DFT results

Formula; Method; Remark; Result
BaO-terminated BaTiO3(001) with a Pb(111) overlayer; r2SCAN+rVV10; -; interface spacing 3.49 Å
single-layer SnSe contacted by Ru(11-20); r2SCAN+rVV10; the sheet didn't stay whole; interface distance d 1.139 Å
monolayer SnSe on Co(0001); r2SCAN+rVV10; the sheet didn't stay whole; interface distance d 2.065 Å
single-layer GeSe contacted by Co(10-10); r2SCAN+rVV10; the sheet didn't stay whole; interface distance d 1.538 Å
Sn(100) on Sr-ended SrHfO3(101) (orthorhombic perovskite structure); r2SCAN+rVV10; -; interface spacing 3.07 Å
Sr-terminated SrMoO3(001) with an Os(0001) overlayer; r2SCAN+rVV10; -; interface spacing 3.12 Å
single-layer WSSe (Se side down) contacted by Sb(01-12); r2SCAN+rVV10; -; interface distance d 3.505 Å
vertical InSe/MoO3 heterostructure of monolayers; r2SCAN+rVV10; unreliable, as it has next to no gap; interlayer separation 2.906 Å
K-terminated KMgF3(001) with a Pt(111) overlayer; r2SCAN+rVV10; -; interface spacing 2.98 Å
W(110) on SiO2(0001) (quartz structure); r2SCAN+rVV10; -; interface spacing 3.29 Å
LiF(001) with an Ir(111) overlayer; r2SCAN+rVV10; -; interface spacing 3.07 Å
Tl(0001) on SrO(001) (rock salt structure); r2SCAN+rVV10; -; interface spacing 3.03 Å